{"compound": "Si", "system": "C_i, charge +1, spin 1/2, about C2v symmetry, nucleus: Si with 4 Si at 2.34 to 2.36 Å, 6.77 Å from the atom with the most spin, mean of 4 alike", "method": "PBEsol on HSE06 geometries", "remark": "another electronic state than HSE06's", "net unpaired spin inside the atomic Voronoi polyhedron [electrons]": 0.002}
{"compound": "4H-SiC", "system": "B_Si, 4H polytype, charge 0, spin 1/2, on the hexagonal site of Si, about Cs symmetry, nucleus: C with 1 B at 1.66 Å and 3 Si at 1.90 to 1.92 Å, 3.14 Å from the atom with the most spin", "method": "r²SCAN on HSE06 geometries", "net unpaired spin inside the atomic Voronoi polyhedron [electrons]": 0.035}